DFT results

DFT (r2SCAN) predicts that the P-C pair (PSi–CSi) in α-quartz SiO2 (P3221) (q = +1) (remark: such values missed their lab check) has an initial-state shift in Si 2p core-electron binding energy (ΔCEBE) from its perfect-crystal value, for a single atom 4.7 Å from the defect center of 0.87 eV and an initial-state shift in O 1s core-electron binding energy (ΔCEBE) from its perfect-crystal value, for a single atom 4.8 Å from the defect center of 0.76 eV.
DFT (r2SCAN) gives the F-S pair (F_i–S_Si) in Si-I (q = +1) (remark: such values missed their lab check; one k-point can split like atoms by about 0.3 eV; the frozen core may make Si's shifts 10 to 20% too large) an initial-state contribution to the Si 2p XPS binding-energy shift from the pristine crystal, averaged over 2 atoms 2.4 Å from the defect centre of 1.09 eV, an initial-state shift in Si 2p core-electron binding energy (ΔCEBE) from its perfect-crystal value, for a single atom 2.5 Å from the defect center of 1.08 eV, an initial-state shift in Si 2p core-electron binding energy (ΔCEBE) from its perfect-crystal value, for a single atom 2.8 Å from the defect center of 0.82 eV, an initial-state contribution to the Si 2p XPS binding-energy shift from the pristine crystal, averaged over 5 atoms 3.8 Å from the defect centre of 0.43 eV, a Si 2p BE(defective) − BE(pristine), initial state only, 3-atom mean for the lower-valued of 2 kinds of site at 4.0 Å from the defect centre of 0.09 eV and an average initial-state Si 2p core-level shift (CLS, binding-energy scale) from pristine bulk for 3 atoms in the shell 4.0 Å from the defect center, higher in value of the shell's 2 environments of 0.23 eV.
DFT (r2SCAN) gives the H-Si pair (H_i–Si_C) in 4H-SiC (4H structure, charge state -1, at the carbon site coordinated by 4 silicon atoms at 1.89 Å) (remark: such values missed their lab check; the frozen core may make Si's shifts 10 to 20% too large) an initial-state shift in Si 2p core-electron binding energy (ΔCEBE) from its perfect-crystal value, for a single atom 0.3 Å from the defect center of -1.21 eV, an initial-state shift in Si 2p core-electron binding energy (ΔCEBE) from its perfect-crystal value, for a single atom 1.9 Å from the defect center of -3.45 eV, an initial-state contribution to the Si 2p XPS binding-energy shift from the pristine crystal, averaged over 2 atoms 3.0 Å from the defect centre of -0.49 eV, an initial-state shift in Si 2p core-electron binding energy (ΔCEBE) from its perfect-crystal value, for a single atom 3.1 Å from the defect center of -0.38 eV, an initial-state contribution to the Si 2p XPS binding-energy shift from the pristine crystal, averaged over 2 atoms 3.3 Å from the defect centre of -0.95 eV and an initial-state shift in Si 2p core-electron binding energy (ΔCEBE) from its perfect-crystal value, for a single atom 3.4 Å from the defect center of -0.89 eV.